Calculated properties

[PBE] CaTiO2Se in P4/mmm: elastic constant C33 = 141.6 GPa, elastic constant C44 = 33.35 GPa, Poisson's ratio (Hill) = 0.252, longitudinal wave speed c_L in a polycrystal = 6.814 km/s, polycrystalline transverse sound velocity = 3.923 km/s, Θ_D (elastic) = 513.0 K
[r²SCAN] GaAl2P2Sb in P3m1: elastic constant C33 = 160.3 GPa, elastic constant C44 = 37.83 GPa, Poisson's ratio (Hill) = 0.249, H_V (empirical estimate) = 6.676 GPa, longitudinal wave speed c_L in a polycrystal = 6.010 km/s, polycrystalline transverse sound velocity = 3.473 km/s
[PBEsol] GeSi2C3 in P3m1, on the lattice of PbSi2C3: elastic constant C33 = 298.9 GPa, elastic constant C44 = 124.2 GPa
[r2SCAN+rVV10] ZrSSe in P3m1, trigonal: elastic constant C33 = 36.69 GPa, elastic constant C44 = 10.21 GPa, Poisson's ratio (Hill) = 0.222
[PBE] ordered CdSe0.5Te0.5 in R3m, rhombohedral: elastic constant C33 = 66.05 GPa, elastic constant C44 = 12.07 GPa, Poisson's ratio (Hill) = 0.340, longitudinal wave speed c_L in a polycrystal = 3.257 km/s, polycrystalline transverse sound velocity = 1.603 km/s, Θ_D (elastic) = 167.2 K
[PBE] layered hexagonal ScN, started as P63/mmc: elastic constant C33 = 345.1 GPa, elastic constant C44 = 130.2 GPa, Poisson's ratio (Hill) = 0.310, longitudinal wave speed c_L in a polycrystal = 8.394 km/s, polycrystalline transverse sound velocity = 4.402 km/s, Θ_D (elastic) = 614.3 K [measured: ScN (Fm-3m): Debye temperature 721 K]
[LDA] B2NAs in P3m1, trigonal, on the lattice of B2NP: elastic constant C33 = 787.1 GPa, elastic constant C44 = 149.1 GPa
[PBE] AgNaCl2 in R-3m, rhombohedral: elastic constant C33 = 41.35 GPa, elastic constant C44 = 5.84 GPa, Poisson's ratio (Hill) = 0.393, longitudinal wave speed c_L in a polycrystal = 3.318 km/s, polycrystalline transverse sound velocity = 1.392 km/s, Θ_D (elastic) = 165.8 K
[LDA] ordered Mg0.5Zn0.5S0.5Se0.5 in R3m, rhombohedral: elastic constant C33 = 151.6 GPa, elastic constant C44 = 49.52 GPa
[PBE+D3(BJ)] ReSSe in P6_3mc, hexagonal: elastic constant C33 = 65.94 GPa, elastic constant C44 = 19.96 GPa
[rVV10] CdPbPF in P4/nmm, tetragonal: elastic constant C33 = 68.25 GPa, elastic constant C44 = 6.48 GPa, Poisson's ratio (Hill) = 0.383
[PBEsol] wurtzite InP in P6_3mc, hexagonal: elastic constant C33 = 130.4 GPa, elastic constant C44 = 26.36 GPa
[r2SCAN+rVV10] BiLaO3 in R3c, at 5 GPa: elastic constant C33 = 119.6 GPa, elastic constant C44 = 19.78 GPa, Poisson's ratio (Hill) = 0.401, longitudinal wave speed c_L in a polycrystal = 4.003 km/s, polycrystalline transverse sound velocity = 1.626 km/s, Θ_D (elastic) = 219.8 K
[rev-vdW-DF2] InTe in P6_3/mmc, hexagonal: elastic constant C33 = 30.20 GPa, elastic constant C44 = 7.38 GPa, Poisson's ratio (Hill) = 0.267
[PBEsol] rhombohedral CsGeCl3, on the lattice of CsGeBr3: elastic constant C33 = 9.07 GPa, elastic constant C44 = 7.03 GPa, longitudinal wave speed c_L in a polycrystal = 1.899 km/s, polycrystalline transverse sound velocity = 1.242 km/s, Θ_D (elastic) = 126.3 K
[PBE] Y4LaN5 in R-3m, rhombohedral: elastic constant C33 = 305.3 GPa, elastic constant C44 = 104.0 GPa